Simulation summary

## Si2CGe (space group P-4m2), +1% biaxial strain in the (001) plane
LDA (VWN) results
density of states within about 0.2 eV of the Fermi level: 0.178 states/eV per atom

## Ni2SeTe (space group P-3m1)
DFT-PBEsol results
remark: doubtful: it includes the strain energy of another functional's geometry
formation energy: -0.19 eV per atom

## fluorite-type ScH2
DFT-r2SCAN results
density of states within about 0.2 eV of the Fermi level: 0.224 states/eV per atom
mean Fermi velocity: 5.917 10⁵ m/s

## tetragonal MnMgSe2 (space group P-4m2), at 1.5 GPa
DFT-PBE results
highest zone-centre vibration of the computed cell: 290.2 cm⁻¹
largest spin moment on one atom: 4.023 μB